Task: estimate the RPBE ΔSCF on r²SCAN+rVV10 geometries result for a surface Mo atom (bonded to H, O and 10 Mo, and to Si of the adsorbate; 1.1 Å below the adsorbate-free surface's top heavy atom) beside reacted trisilylamine (split into H6NSi3 (on Mo and O) and 3 × H (on Mo)) on Mo(110) surface with a 1/2 ML (2×1) oxygen overlayer in threefold sites (surface coverage 0.89 nm⁻²) (remark: its lab check passed, but had no case like this; other products may be lower).
Answer: Mo 3d5/2 BE (vs. E_F, one-point calibration to experiment) 227.93 eV and binding energy offset of the molybdenum 3d5/2 photoemission peak from the substrate's own peak 0.04 eV